Calculated properties

Crystal  Symmetry  Functional  Result
Dy2Rh3In  P-3m1  phonons alone in r²SCAN, at 300 K  electron MFP at 300 K (r²SCAN, incl. SOC correction if any) 16.4 nm; r2SCAN electron-phonon resistivity at 300 K, SOC-corrected where applicable 16.91 μΩ·cm
Ti₅O  C2/c  phonons alone in r²SCAN, at 300 K  electron MFP at 300 K (r²SCAN, incl. SOC correction if any) 2.4 nm; electron-phonon resistivity ρ_e-ph at T = 300 K 115.25 μΩ·cm
LiPaPd6  P4/mmm  the Boltzmann equation for a metal (on r²SCAN's electron-phonon coupling, with PBEsol's spin-orbit correction)  electron MFP at 300 K (r²SCAN, incl. SOC correction if any) 18.2 nm; electron-phonon resistivity ρ_e-ph at T = 300 K 13.30 μΩ·cm; 300 K resistivity of 8-nm-wide square nanowires from r2SCAN, corrected for spin-orbit interaction where applicable 37.0 μΩ·cm; τ_Drude (300 K, r2SCAN, SOC-corrected where applicable) 29.1 fs; ratio of worst-direction to best-direction resistivity in r2SCAN, after any SOC correction 1.44; minimum over directions of the phonon-limited resistivity ρ at 300 K (r2SCAN, with SOC correction if any) 11.94 μΩ·cm
Zr₅Sn₃O  P6₃/mcm  the Boltzmann equation for a metal (on r²SCAN's electron-phonon coupling, with PBEsol's spin-orbit correction)  electron MFP at 300 K (r²SCAN, incl. SOC correction if any) 3.8 nm; electron-phonon resistivity ρ_e-ph at T = 300 K 75.66 μΩ·cm; 300 K resistivity of 8-nm-wide square nanowires from r2SCAN, corrected for spin-orbit interaction where applicable 44.0 μΩ·cm; τ_Drude (300 K, r2SCAN, SOC-corrected where applicable) 8.4 fs; ratio of worst-direction to best-direction resistivity in r2SCAN, after any SOC correction 4.13; minimum over directions of the phonon-limited resistivity ρ at 300 K (r2SCAN, with SOC correction if any) 37.44 μΩ·cm
Sc₃CuO  Cmcm  phonons alone in r²SCAN, at 300 K  electron MFP at 300 K (r²SCAN, incl. SOC correction if any) 2.0 nm; r2SCAN electron-phonon resistivity at 300 K, SOC-corrected where applicable 105.49 μΩ·cm
Hf₂GaN  P6₃/mmc  the Boltzmann equation for a metal (on r²SCAN's electron-phonon coupling, with PBEsol's spin-orbit correction)  electron MFP at 300 K (r²SCAN, incl. SOC correction if any) 7.2 nm; electron-phonon resistivity ρ_e-ph at T = 300 K 25.96 μΩ·cm; 300 K resistivity of 8-nm-wide square nanowires from r2SCAN, corrected for spin-orbit interaction where applicable 39.7 μΩ·cm; τ_Drude (300 K, r2SCAN, SOC-corrected where applicable) 11.0 fs; ratio of worst-direction to best-direction resistivity in r2SCAN, after any SOC correction 1.63; minimum over directions of the phonon-limited resistivity ρ at 300 K (r2SCAN, with SOC correction if any) 22.62 μΩ·cm
LuSn₂  Cmcm  the Boltzmann equation for a metal (on r²SCAN's electron-phonon coupling, with PBEsol's spin-orbit correction)  electron MFP at 300 K (r²SCAN, incl. SOC correction if any) 8.4 nm; electron-phonon resistivity ρ_e-ph at T = 300 K 19.29 μΩ·cm; 300 K resistivity of 8-nm-wide square nanowires from r2SCAN, corrected for spin-orbit interaction where applicable 28.4 μΩ·cm; τ_Drude (300 K, r2SCAN, SOC-corrected where applicable) 9.1 fs; ratio of worst-direction to best-direction resistivity in r2SCAN, after any SOC correction 1.83; minimum over directions of the phonon-limited resistivity ρ at 300 K (r2SCAN, with SOC correction if any) 14.43 μΩ·cm
LiSc₃O₄  Pm-3m  phonons alone in r²SCAN, at 300 K  electron MFP at 300 K (r²SCAN, incl. SOC correction if any) 8.6 nm; r2SCAN electron-phonon resistivity at 300 K, SOC-corrected where applicable 14.93 μΩ·cm
Zr2GaN  P63/mmc  phonons alone in r²SCAN, at 300 K  electron MFP at 300 K (r²SCAN, incl. SOC correction if any) 6.5 nm; electron-phonon resistivity ρ_e-ph at T = 300 K 29.41 μΩ·cm
ThTl₃  Pm-3m  the Boltzmann equation for a metal (on r²SCAN's electron-phonon coupling, with PBEsol's spin-orbit correction)  electron MFP at 300 K (r²SCAN, incl. SOC correction if any) 5.7 nm; r2SCAN electron-phonon resistivity at 300 K, SOC-corrected where applicable 23.44 μΩ·cm; 300 K resistivity of 8-nm-wide square nanowires from r2SCAN, corrected for spin-orbit interaction where applicable 37.8 μΩ·cm; Drude scattering time τ at 300 K 6.36 fs; ratio of worst-direction to best-direction resistivity in r2SCAN, after any SOC correction 1.00; minimum over directions of the phonon-limited resistivity ρ at 300 K (r2SCAN, with SOC correction if any) 23.44 μΩ·cm
BaNi₅Ge₃  Cmcm  phonons alone in r²SCAN, at 300 K  electron MFP at 300 K (r²SCAN, incl. SOC correction if any) 5.3 nm; electron-phonon resistivity ρ_e-ph at T = 300 K 42.66 μΩ·cm
Zr₄InGe₇  I-4m2  phonons alone in r²SCAN, at 300 K  electron MFP at 300 K (r²SCAN, incl. SOC correction if any) 11.3 nm; electron-phonon resistivity ρ_e-ph at T = 300 K 33.45 μΩ·cm
Hf₂Ge  I4/mcm  the Boltzmann equation for a metal (on r²SCAN's electron-phonon coupling, with PBEsol's spin-orbit correction)  electron MFP at 300 K (r²SCAN, incl. SOC correction if any) 9.4 nm; r2SCAN electron-phonon resistivity at 300 K, SOC-corrected where applicable 24.46 μΩ·cm; 300 K resistivity of 8-nm-wide square nanowires from r2SCAN, corrected for spin-orbit interaction where applicable 21.3 μΩ·cm; τ_Drude (300 K, r2SCAN, SOC-corrected where applicable) 14.3 fs; ρ_max/ρ_min over crystal directions 2.54; phonon-limited resistivity along the most conductive direction at 300 K 14.58 μΩ·cm
Zr6P2O  C2/m  phonons alone in r²SCAN, at 300 K  electron MFP at 300 K (r²SCAN, incl. SOC correction if any) 3.9 nm; electron-phonon resistivity ρ_e-ph at T = 300 K 60.33 μΩ·cm
LaPd₂Ge₂  I4/mmm  phonons alone in r²SCAN, at 300 K  electron MFP at 300 K (r²SCAN, incl. SOC correction if any) 5.0 nm; r2SCAN electron-phonon resistivity at 300 K, SOC-corrected where applicable 28.20 μΩ·cm
B2 IrAl  Pm-3m  the Boltzmann equation for a metal (on r²SCAN's electron-phonon coupling, with PBEsol's spin-orbit correction)  electron MFP at 300 K (r²SCAN, incl. SOC correction if any) 95.0 nm; electron-phonon resistivity ρ_e-ph at T = 300 K 4.50 μΩ·cm; 300 K resistivity of 8-nm-wide square nanowires from r2SCAN, corrected for spin-orbit interaction where applicable 42.1 μΩ·cm; τ_Drude (300 K, r2SCAN, SOC-corrected where applicable) 68.9 fs; ratio of worst-direction to best-direction resistivity in r2SCAN, after any SOC correction 1.00; minimum over directions of the phonon-limited resistivity ρ at 300 K (r2SCAN, with SOC correction if any) 4.50 μΩ·cm
Y₅In₂O₂  Imma  phonons alone in r²SCAN, at 300 K  electron MFP at 300 K (r²SCAN, incl. SOC correction if any) 3.7 nm; r2SCAN electron-phonon resistivity at 300 K, SOC-corrected where applicable 110.86 μΩ·cm
Pd8In2Te  P4/mmm  the Boltzmann equation for a metal (on r²SCAN's electron-phonon coupling, with PBEsol's spin-orbit correction)  electron MFP at 300 K (r²SCAN, incl. SOC correction if any) 15.4 nm; electron-phonon resistivity ρ_e-ph at T = 300 K 23.22 μΩ·cm; 300 K resistivity of 8-nm-wide square nanowires from r2SCAN, corrected for spin-orbit interaction where applicable 61.4 μΩ·cm; τ_Drude (300 K, r2SCAN, SOC-corrected where applicable) 22.9 fs; ratio of worst-direction to best-direction resistivity in r2SCAN, after any SOC correction 1.08; minimum over directions of the phonon-limited resistivity ρ at 300 K (r2SCAN, with SOC correction if any) 22.02 μΩ·cm
Y₅SeS₅  C2/m  phonons alone in r²SCAN, at 300 K  electron MFP at 300 K (r²SCAN, incl. SOC correction if any) 7.4 nm; r2SCAN electron-phonon resistivity at 300 K, SOC-corrected where applicable 28.26 μΩ·cm
SmCu₄Ag  F-43m  phonons alone in r²SCAN, at 300 K  electron MFP at 300 K (r²SCAN, incl. SOC correction if any) 8.7 nm; electron-phonon resistivity ρ_e-ph at T = 300 K 29.19 μΩ·cm
V₂PdN  P6₃/mmc  phonons alone in r²SCAN, at 300 K  electron MFP at 300 K (r²SCAN, incl. SOC correction if any) 4.8 nm; electron-phonon resistivity ρ_e-ph at T = 300 K 21.23 μΩ·cm
NaHgIn₄  Cmmm  the Boltzmann equation for a metal (on r²SCAN's electron-phonon coupling, with PBEsol's spin-orbit correction)  electron MFP at 300 K (r²SCAN, incl. SOC correction if any) 5.3 nm; r2SCAN electron-phonon resistivity at 300 K, SOC-corrected where applicable 22.86 μΩ·cm; 300 K resistivity of 8-nm-wide square nanowires from r2SCAN, corrected for spin-orbit interaction where applicable 28.3 μΩ·cm; τ_Drude (300 K, r2SCAN, SOC-corrected where applicable) 4.2 fs; ρ_max/ρ_min over crystal directions 1.93; phonon-limited resistivity along the most conductive direction at 300 K 18.65 μΩ·cm
Ca₂LaGa₄  Immm  phonons alone in r²SCAN, at 300 K  electron MFP at 300 K (r²SCAN, incl. SOC correction if any) 4.5 nm; electron-phonon resistivity ρ_e-ph at T = 300 K 57.77 μΩ·cm
Hf₂Al₄C₅  R-3m  the Boltzmann equation for a metal (on r²SCAN's electron-phonon coupling, with PBEsol's spin-orbit correction)  electron MFP at 300 K (r²SCAN, incl. SOC correction if any) 7.8 nm; electron-phonon resistivity ρ_e-ph at T = 300 K 56.05 μΩ·cm; 300 K resistivity of 8-nm-wide square nanowires from r2SCAN, corrected for spin-orbit interaction where applicable 68.7 μΩ·cm; τ_Drude (300 K, r2SCAN, SOC-corrected where applicable) 16.4 fs; ratio of worst-direction to best-direction resistivity in r2SCAN, after any SOC correction 5.05; minimum over directions of the phonon-limited resistivity ρ at 300 K (r2SCAN, with SOC correction if any) 41.06 μΩ·cm